Calculated properties

[hybrid DFT (HSE06)] Na2SrCoO4 (I-4), (100) surface, 8.5 Å film: conduction band minimum below the vacuum level = 4.15 eV
[DFT-PBEsol] LaPdPb (P31m), Mg substituting for Pb, 1 in 9: substitution energy = 0.43 eV
[PET-OMAD-S (machine-learned potential)] IrBiS (P213): incompressibility = 139 GPa
[DFT-PBEsol] orthorhombic Y6RuRh5 (Cmmm): Debye temperature ΘD from the average sound velocity = 286.2 K
[DFT-PBEsol] tetragonal Rb2MnF5 (P4/mmm), germanium substituting for manganese, 1 out of 4 (remark: doubtful: the moment doesn't fit the electron count, so bands are partly filled on this k-mesh): total spin moment per cell = 4.447 μB, largest local magnetic moment (spin contribution) = 3.828 μB
[hybrid DFT (HSE06)] rhombohedral Y2BiTe (R-3m), (11-20) face, film 10.9 angstroms in thickness (remark: doubtful: it includes the strain energy of another functional's geometry): surface energy γ = 0.84 J/m2
[PBEsol+DMFT] trigonal MnFe2Co2 (P3m1), gallium substituting for iron (next to 9 Fe and 3 Mn), Ga doping level: 25%: maximum dynamically screened moment of a d shell in the paramagnetic state = 3.091 μB, largest instantaneous d-electron local moment = 3.390 μB
[vdW-DF-cx] tetragonal SrMg8Zn4 (I4/mmm), neutral nitrogen at an interstitial site, supercell size: 52 atoms: density of states N(E) averaged over approximately EF ± 0.4 eV = 0.386 states/eV per atom
[r²SCAN+D4] B6As5Sb (Pm), Si substituting for B (site 6 of 6), 1 in 24 (remark: doubtful: it includes the strain energy of another functional's geometry): substitution energy = 1.91 eV
[rMS-RPBEl] Pd2InAl, (110)-oriented film, thickness ≈ 9 Å, Zn substituted for the outermost Al (remark: doubtful): density of states N(E) averaged over approximately EF ± 0.2 eV = 0.403 states/eV per atom
[r²SCAN+D3(BJ)] rhombohedral Cd2STe (R3m): theoretical largest eigenvalue gap in the neighborhood of the Fermi level = 0.360 eV, theoretical electronic gap between occupied and empty levels = 0.360 eV
[hybrid DFT (HSE06)] Zr6FeBi2 (P31m), Sb substituting for Bi, 1 in 6 (remark: doubtful: the cells may differ in a second way, such as a distortion that only some of them made, so their differences needn't come from the stated change): density of states N(E) averaged over approximately EF ± 0.4 eV = 0.552 states/eV per atom